- SrAg2PbS4 (I-42m), +0.75% uniaxial strain along [100]: AM05 density of states within about 0.2 eV of the Fermi energy 0.578 states/eV per atom
- IrGe (Pnma): DFT (LDA) density of states within about 0.2 eV of the Fermi energy 0.552 states/eV per atom
- LaAu2Zn2 (I4/mmm), +0.5% uniaxial strain along [001]: HISS+SOC density of states within about 0.2 eV of the Fermi energy 0.464 states/eV per atom, E(ε) − E(0) 0.085 meV atom⁻¹, σ (uniaxial, tension positive) 0.277 GPa
- MgHfPdIn (F-43m): DFT-r2SCAN density of states within about 0.2 eV of the Fermi energy 0.392 states/eV per atom, ħω_p (directional average) 5.070 eV, directionally averaged resistivity–mean free path product 13.97 10⁻¹⁶ Ω m²
- HfLi3CuZn (R3m): DFT-PBEsol density of states within about 0.2 eV of the Fermi energy 0.241 states/eV per atom, VRH shear modulus G 34.00 GPa, E_VRH 86.22 GPa, second-order elastic constant C11 116.3 GPa, second-order elastic constant C12 48.97 GPa, second-order elastic constant C13 37.48 GPa
- Ge3C (C2/m): DFT-PBEsol density of states within about 0.2 eV of the Fermi energy 0.071 states/eV per atom, VRH shear modulus G 71.91 GPa, E_VRH 174.3 GPa, Poisson's ratio ν_H in the Hill approximation 0.212, estimated Vickers hardness (empirical correlation) 10.86 GPa, polycrystalline longitudinal sound velocity 5.891 km/s
- TiCd2Sn (P4/mmm), on the lattice of TiAu2Sn: DFT-PBEsol density of states within about 0.2 eV of the Fermi energy 0.381 states/eV per atom, mean carrier speed at the Fermi energy 5.271 10⁵ m/s, ħω_p (directional average) 4.441 eV, ħω_p,ab 4.583 eV, ħω_p,c 4.144 eV, directionally averaged resistivity–mean free path product 16.61 10⁻¹⁶ Ω m²
- hcp magnesium (P63/mmc), -2.4% uniaxial strain along [11-20]: MS-B86bl density of states within about 0.2 eV of the Fermi energy 0.384 states/eV per atom, mean carrier speed at the Fermi energy 9.194 10⁵ m/s, ħω_p (directional average) 7.142 eV, directionally averaged resistivity–mean free path product 10.98 10⁻¹⁶ Ω m², E(ε) − E(0) 2.717 meV atom⁻¹, σ (uniaxial, tension positive) -1.371 GPa
- BaCu2Si2N (I4/mmm): r2SCAN+rVV10 density of states within about 0.2 eV of the Fermi energy 0.291 states/eV per atom
- ZrRh2Zn (Fm-3m): r2SCAN+D3(BJ)-ATM density of states within about 0.2 eV of the Fermi energy 0.208 states/eV per atom, mean carrier speed at the Fermi energy 4.875 10⁵ m/s, ħω_p (directional average) 3.013 eV, directionally averaged resistivity–mean free path product 32.41 10⁻¹⁶ Ω m²
- Rh3Ru (Pm-3m), on the lattice of Rh3Co: HISS density of states within about 0.2 eV of the Fermi energy 0.792 states/eV per atom, mean carrier speed at the Fermi energy 6.650 10⁵ m/s
- PdCu (P-6m2): AM05 density of states within about 0.2 eV of the Fermi energy 0.483 states/eV per atom, mean carrier speed at the Fermi energy 6.412 10⁵ m/s
- ZrCoAl5 (P4/mmm): DFT-HSE06 density of states within about 0.2 eV of the Fermi energy 0.242 states/eV per atom
- NbVAu2 (P4/mmm), -0.75% biaxial strain in the (110) plane: DFT-PBEsol density of states within about 0.2 eV of the Fermi energy 1.101 states/eV per atom, mean carrier speed at the Fermi energy 3.511 10⁵ m/s, E(ε) − E(0) 1.894 meV atom⁻¹, mean in-plane stress σ_∥ (positive = tensile) -2.224 GPa
- Ta3Nb2Zn (P4/mmm): DFT-HSE06 density of states within about 0.2 eV of the Fermi energy 0.871 states/eV per atom
- CaScZn4 (Pmmm), +2% biaxial strain in the (001) plane, other dimensions held: DFT-PBEsol density of states within about 0.2 eV of the Fermi energy 0.603 states/eV per atom, E(ε) − E(0) 6.639 meV atom⁻¹, mean in-plane stress σ_∥ (positive = tensile) 2.792 GPa